{"formula": "Be2Si2AsP3", "sg": "Pm", "xc": "rVV10", "remark": "doubtful: it includes the strain energy of another functional's geometry", "mixing enthalpy with respect to R3m BeSiP2 and R3m BeSiAs2 [meV atom⁻¹]": 18.59}